SrCa2P in R-3m was studied in r²SCAN+rVV10, where its lightness (L*) equals 57, its CIELAB a* equals 7, its b* coordinate in CIELAB colour space equals 3 and its C* equals 8. Within r²SCAN+rVV10, CsSbSiS<sub>4</sub> in P2<sub>1</sub>/m is found to have an electron effective mass along [100] of 0.30 m_e, a conduction-band effective mass along b of 0.68 m_e and a m<sub>e</sub>* (⊥ ab) of 5.5 m_e.